TaReS2Se2, sheet
functional: rev-vdW-DF2
remark: doubtful
E_vac − E_CBM: 4.75 eV

Sn2SSe, 2D form
functional: DFT (r2SCAN)
remark: doubtful: it relaxed to a cell whose proportions differ from the given one's by over 8%
E_vac − E_CBM: 3.22 eV